First-principles data

When GdScFe₄ [F4̄3m] is calculated with DFT (PBE) (remark: not the ground state), the net magnetization is 2.1 μB/atom. We ran vdW-DF2 on Fe₃Co₂Ni [P3̄m1] and found that its net magnetization is 2.1 μB/atom.